First-principles data

| compound | case | theory | remark | result |
|---|---|---|---|---|
| methylated amorphous SiO2 (a model of SiOCH), with 2.8 Si-CH3 and 1.4 OH per nm² | reaction O-H* + Ru(PhEt)(Et-chd) → O-Ru(PhEt)(Et-chd·H)* (Ru(PhEt)(Et-chd) = (1-ethyl-1,4-cyclohexadiene)(ethylbenzene)ruthenium) at a full inhibitor layer of (dimethylamino)trimethylsilane (bound by SiMe3(NMe2) + H* → SiC3H9* + C2H7N; 0.7 per nm²), 1.45 nm² cell, gas at 10 Pa | transition-state theory on r²SCAN+rVV10 | not checked against measurements; a spectator ligand has slipped on or left its metal; crowded by its periodic images; one patch of a glass that a learned potential made; the slab may have a lower form; with estimated vibrations | Arrhenius activation energy for reaction from the adsorbed state (250 °C) 2.13 eV; log₁₀ of the Arrhenius prefactor for the surface reaction starting from the adsorbed state, in s⁻¹, at 250 °C 12.6; common logarithm of the forward reaction rate coefficient (per second, from the adsorbed state) at 250 °C -7.9; base-10 logarithm of the per-site forward rate in s⁻¹ at 250 °C, assuming no reverse reaction -16.3 |
| β-Si3N4(0001) surface with 6.0 Cl atoms and 6.0 NH groups per nm² | reaction Cl* + aniline → NHPh* + HCl, in-plane cell area 1.50 nm², pressure of the gas 10 Pa | transition-state theory on r²SCAN+rVV10 | this method missed its lab check on sticking probabilities | Arrhenius activation energy for reaction from the adsorbed state (250 °C) 1.77 eV; log₁₀ of the Arrhenius prefactor for the surface reaction starting from the adsorbed state, in s⁻¹, at 250 °C 10.6; common logarithm of the forward reaction rate coefficient (per second, from the adsorbed state) at 250 °C -6.5; log kb (base 10, backward reaction, s⁻¹) at 250 °C -2.5; log10 γ (γ = reaction probability per collision) at 250 °C -20.0 |
| a-HfO2 with an OH site density of 6.7 sites/nm² | reaction [C4H10O3P]H* + HfCp(NMe2)3 → [C4H10O3P]Hf(C5H5)(NMe2)2* + HNMe2 (HfCp(NMe2)3 = (cyclopentadienyl)tris(dimethylamido)hafnium) at a full inhibitor layer of butylphosphonic acid (bound by BuPO3H2 + OH* → PC4H10O3* + H2O; 3.3 per nm²), in-plane cell area 1.19 nm², pressure of the gas 10 Pa | transition-state theory on HSE06-D3(BJ)//r²SCAN+rVV10 | not checked against measurements; from a constrained structure, not a true saddle; one patch of a glass that a learned potential made; the top may be a constrained point on the way into the layer; with estimated vibrations | Arrhenius activation energy for reaction from the adsorbed state (250 °C) 0.18 eV; common logarithm of the forward reaction rate coefficient (per second, from the adsorbed state) at 250 °C 6.3; log kb (base 10, backward reaction, s⁻¹) at 250 °C 12.6; log10 γ (γ = reaction probability per collision) at 250 °C -5.2 |
| clean W(110) | reaction Hf(OtBu)4 → C16H35HfO4* + H* (by C-H scission; Hf(OtBu)4 = tetrakis(tert-butoxo)hafnium) at a full inhibitor layer of acetylacetone (enol) (bound by Hacac → C5H7O2* + ½ H2; 2.7 per nm²), less one molecule per cell,, in-plane cell area 1.48 nm², pressure of the gas 10 Pa | transition-state theory on optB88-vdW//r²SCAN+rVV10 | not checked against measurements; its electronic state is in doubt; with estimated vibrations | Arrhenius activation energy for reaction from the adsorbed state (250 °C) 0.47 eV; common logarithm of the forward reaction rate coefficient (per second, from the adsorbed state) at 250 °C 5.2 |
| clean Ru(0001) | reaction Hf(NMe2)4 → C8H23HfN4* + H* (by C-H scission; Hf(NMe2)4 = tetrakis(dimethylamido)hafnium) at a full inhibitor layer of butanal (bound by butanal → C4H7O* + ½ H2; 3.8 per nm²), in-plane cell area 1.57 nm², pressure of the gas 10 Pa | transition-state theory on rev-vdW-DF2//r²SCAN+rVV10 | not checked against measurements; with estimated vibrations | Arrhenius activation energy for reaction from the adsorbed state (250 °C) 1.16 eV; common logarithm of the forward reaction rate coefficient (per second, from the adsorbed state) at 250 °C -2.5; log10 γ (γ = reaction probability per collision) at 250 °C -16.6 |